Computed values

cubic RuGe (space group Pm3̄m) / LDA / volume: 13 Å³/atom
rhombohedral Ti₄C₃ (space group R3̄m) / PBEsol / volume: 12 Å³/atom
rhombohedral GaAlNSb (space group R3m) / PBE+D3 / formation energy from the elements: 0.0 eV atom⁻¹
PdPtNi2O4 (space group C2/m) / PBEsol (remark: doubtful: it includes the strain energy of another functional's geometry) / formation energy from the elements: -0.7 eV atom⁻¹
orthorhombic NbWMoSi₆ (space group Fmm2), ε_biax = +1.2% in the (001) plane / r2SCAN / density of electronic states g(E) within roughly 0.2 eV on either side of the Fermi level: 0.278 states/eV per atom / total energy per atom referenced to zero strain: 6.507 meV per atom / average in-plane stress (tensile positive): 6.179 GPa
rhombohedral PbVN₂ (space group R3̄m) / PBEsol / volume: 13 Å³/atom
In3GaH12 (space group R-3m) / r2SCAN / formation energy from the elements: 0.3 eV atom⁻¹
Ta5NbN3 (space group Cm), -2% biaxial strain in the (001) plane / r2SCAN (remark: doubtful) / total energy per atom referenced to zero strain: 16.68 meV per atom
monoclinic Ag₂CuSn (space group P2₁/m) / PET-OMat-S (machine-learned potential) / volume: 18 Å³/atom
rhombohedral CuAg₇O₄ (space group R3̄m), ε_biax = -1% in the (101̄0) plane / PBE / volume: 18 Å³/atom
trigonal GaScInN₃ (space group P3m1) / PBE / θ_D from the mean sound velocity: 550.4 K
monoclinic Ga₅AlN₅P (space group Cm), uniaxial [010] strain of -0.5% / PBE / total energy per atom referenced to zero strain: 0.243 meV per atom / longitudinal stress in uniaxial tension (+) or compression (−): -1.224 GPa